Calculated properties

With PBEsol, we obtain for the band of the antisymmetric stretch of H bonded to two Si (one mode per cell) at the reacting site after the step SiH2Cl* → SiH* + HCl(g) (at two bonded surface atoms (Si-SiH2Cl and Si-H)) on otherwise H-saturated Si(110) surface (in-plane cell area of 1.3 nm²) (remark: not checked against measurements; the product may have lower forms) an infrared intensity (per cell, field normal to the surface) of 45 km/mol.

With PBEsol, we obtain for the band of the bend of CH bonded to two C and Hf (the 6th highest in wavenumber of 6 such; 3 modes per cell) at the reacting site after the step O-Hf(C5H5)(NMe2)2* → O-HfH(C5H5)(NMe2)* + MeN=CH2 (earlier: HfCp(NMe2)3 binds at O-H and loses NMe2 as HNMe2) on α-cristobalite SiO2(101) slab bearing 4.9 single silanols (≡Si-OH) per square nanometer of surface (in-plane cell area of 1.6 nm²) (remark: not checked against measurements; the product may have lower forms; rough, from few k-points) an infrared intensity (per cell, summed over both in-plane directions) of 36 km/mol.

With rev-vdW-DF2, we obtain for the band of the bend of CH bonded to two C and Hf (the 5th highest in wavenumber of 5 such; 5 modes per cell) at the reacting site after the step N-H* + Hf(MeCp)2Me(OMe) → N-Hf(MeCp)2(OMe)* + CH4 on β-Si3N4(0001) with 6.0 NH2 and 6.0 NH per nm² (1.5 nm² cell) (remark: not checked against measurements; the product may have lower forms) an infrared intensity (per cell, field normal to the surface) of 28 km/mol.